Calculated properties

- CoRhPd4 [C2/m]: DFT-r2SCAN cobalt 3d density of states at the Fermi energy per eV per cobalt atom 0.88, rhodium 4d density of states at the Fermi energy per eV per rhodium atom 1.22, palladium 4d density of states at the Fermi energy per eV per palladium atom 0.66